DFT results

Within PBEsol, Mn₂Ni₃Cu (P4/mmm) is found to have an atomic volume of 11 A^3/atom.

Within HSE06, the (101) facet of Mn₂Al (I4/mmm) (10.5 Å thick film) (remark: doubtful: it includes the strain energy of another functional's geometry) is found to have an E_surf of 3.0 J/m2.

The (112̄0) facet of LaLuO₃ (P3m1) (3.7 Å thick film) was studied in AM05 (remark: doubtful: it includes the strain energy of another functional's geometry), where its E_surf equals 1.0 J/m2.

Y4ScCu5 (P4/mmm) was studied in HSE12s, where its electronic DOS in a window of about ±0.2 eV centered on the Fermi energy equals 0.526 states/eV per atom.

Within PBEsol, Y₃AuZn₂ (P3̄m1) is found to have a formation energy of -0.5 eV per atom.

A neutral Sb antisite on the Nb site (Sb_Nb) in Cr3Si-type Nb₃Sb (32-atom cell, Sb-rich growth conditions) was studied in PET-OMat-S (machine-learned potential), where its ΔEf equals 1.0 eV.

ScZn₂Ga₂ (I4/mmm) was studied in MACE-MPA-0 (machine-learned potential), where its VRH shear modulus G equals 36.09 GPa, its Young's modulus (Voigt–Reuss–Hill average) equals 93.52 GPa, its elastic tensor component C11 equals 107.7 GPa, its elastic tensor component C12 equals 56.28 GPa, its elastic tensor component C13 equals 55.56 GPa and its elastic tensor component C33 equals 141.7 GPa.

Within LDA, Ba₄Ir₂O₉ (P3̄m1) (remark: doubtful: it includes the strain energy of another functional's geometry) is found to have a formation energy of -2.3 eV per atom.

Within PBEsol, a neutral Nb vacancy (site 3 of 3) in Hf3TaNb3C7 (Cm) (42-atom cell) is found to have an electronic DOS in a window of about ±0.4 eV centered on the Fermi energy of 0.320 states/eV per atom.

Within HSE06+D3(BJ), the neutral Li interstitial (Liᵢ) in TeSe₂ (C2) (24-atom cell, Te-rich growth conditions) (remark: doubtful: it includes the strain energy of another functional's geometry) is found to have a ΔEf of -0.8 eV.

Within PBEsol, double perovskite Ca₂CrSbO₆ is found to have a formation energy of -2.3 eV per atom.

AgCu₈ (R3̄) was studied in MS-B86bl, where its electronic DOS in a window of about ±0.2 eV centered on the Fermi energy equals 0.299 states/eV per atom.

Experiment gives MnAl (τ, P4/mmm) an ordered moment of 1.94 μB (for Mn). τ-MnAl (P4/mmm) was studied in PBEsol, where its electronic DOS in a window of about ±0.4 eV centered on the Fermi energy equals 0.591 states/eV per atom, its spin polarization near the Fermi level equals -41.39 % and its highest spin moment of any atom equals 2.278 Bohr magnetons.

Within BEEF-vdW, Cu2FeAlO4 (P-3m1) (remark: doubtful: it includes the strain energy of another functional's geometry) is found to have a formation energy of -1.5 eV per atom.

Within PBEsol, a neutral Ti vacancy in Ti2InGa (P4/mmm) (32-atom cell) is found to have an electronic DOS in a window of about ±0.4 eV centered on the Fermi energy of 0.783 states/eV per atom.

Zr₂S (Cmcm) was studied in GFN1-xTB (tight binding), where its electronic DOS in a window of about ±0.4 eV centered on the Fermi energy equals 2.902 states/eV per atom.

Within PBEsol, the (001) surface of RuAs3 (P-1) (19.3 Å film) is found to have a WF of 4.8 eV.

Within PBEsol, the (001) facet of ZrTa₂C₃ (I4/mmm) (13.5 Å thick film) is found to have an electronic DOS in a window of about ±0.2 eV centered on the Fermi energy of 0.343 states/eV per atom.

Ga at the Al position (Ga_Al) in Hf₂PtAl₂ (P4/mbm) (sublattice concentration 1/16) was studied in HSE06, where its ΔE_sub equals -0.1 eV.

Pb at the Mg position (Pb_Mg) (7-fold site) in Mg₄PdZn₂ (R3̄m) (sublattice concentration 1/16) was studied in r²SCAN, where its electronic DOS in a window of about ±0.4 eV centered on the Fermi energy equals 0.317 states/eV per atom.

A neutral C vacancy (site 4 of 6) in TiSi2C3 (Cm) (48-atom cell) was studied in PBEsol, where its net magnetic moment of the simulation cell (spin only) equals 2 Bohr magnetons and its highest spin moment of any atom equals 0.362 Bohr magnetons.

Within HISS, L12 CrCo₃ (Pm3̄m) (remark: doubtful: the cell isn't fully relaxed) is found to have an atomic volume of 13 A^3/atom.

Nb substituting for Pt in PtTe2 (C2/m) (1 in 12) was studied in HSE06+D3(BJ), where its electronic DOS in a window of about ±0.4 eV centered on the Fermi energy equals 0.269 states/eV per atom.

Within PET-OMat-S (machine-learned potential), a neutral Sb antisite on the Zn site (Sb_Zn) in SrZnSb₂ (P4/nmm) (32-atom supercell, referenced to the pure elements) is found to have a ΔEf of 1.9 eV.